First-principles data

| Formula | System | Theory | Remark | Energy change on moving the solute from a substitutional site in bulk Ru to the most stable segregation site [eV] |
|---|---|---|---|---|
| Ni at the (20-21)[1-210] symmetric tilt grain boundary of hcp Ru | 1 solute atom per 0.72 nm² | RPBE | the same calculation in r2SCAN missed its lab check | -0.37 |